Simulation summary

Q: What does PET-OMat-S (machine-learned potential) give for SnPtS$_4$ (space group Pma2)?
A: The transverse speed of sound in a polycrystal is 2.245 km/s and the elastic Debye temperature is 261.4 K.

Task: estimate the r²SCAN result for Au1 Cr1 S2 (space group P2/c, #13) (remark: not the ground state).
Answer: transverse speed of sound in a polycrystal 2.293 km/s and elastic Debye temperature 287.5 K

Task: estimate the GGA-PBEsol result for Be1 Hg1 S5 Zn3 (space group Imm2, #44).
Answer: transverse speed of sound in a polycrystal 2.560 km/s and elastic Debye temperature 318.4 K

Q: What does HSE give for ZrCoNiCu (space group Pmmm)?
A: The transverse speed of sound in a polycrystal is 3.035 km/s and the elastic Debye temperature is 429.3 K.

Task: estimate the PET-OMat-S (machine-learned potential) result for ZrTiFe2Ir2Ga2 (space group I222).
Answer: transverse speed of sound in a polycrystal 2.679 km/s and elastic Debye temperature 368.4 K

Q: What does r²SCAN give for La$_2$Ni$_3$MnGa$_4$ (space group P$\bar{4}$m2)?
A: The transverse speed of sound in a polycrystal is 1.897 km/s and the elastic Debye temperature is 243.2 K.

Q: What does MACE-MPA-0 (machine-learned potential) give for Sc$_3$As$_2$Se (space group C2/c)?
A: The transverse speed of sound in a polycrystal is 3.422 km/s and the elastic Debye temperature is 410.9 K.

Task: estimate the PET-OMat-S (machine-learned potential) result for Mg$_3$HgTeSe$_3$ (space group Ima2).
Answer: transverse speed of sound in a polycrystal 1.783 km/s and elastic Debye temperature 192.9 K

Q: What does r²SCAN give for ZrMn6GaSn5 (space group P-6m2) (on the lattice of ZrMn6GaPb5)?
A: The transverse speed of sound in a polycrystal is 2.397 km/s and the elastic Debye temperature is 287.1 K.

Q: What does GFN1-xTB (tight binding) give for B$_2$AsN (space group P$\bar{4}$m2)?
A: The transverse speed of sound in a polycrystal is 5.979 km/s and the elastic Debye temperature is 934.0 K.

Task: estimate the HISS result for Pt2CoAl4 (space group P4/mmm).
Answer: transverse speed of sound in a polycrystal 2.906 km/s and elastic Debye temperature 392.7 K

Q: What does r²SCAN give for ordered AlAs$_{0.75}$Sb$_{0.25}$ (space group P$\bar{4}$m2)?
A: The transverse speed of sound in a polycrystal is 3.266 km/s and the elastic Debye temperature is 372.2 K.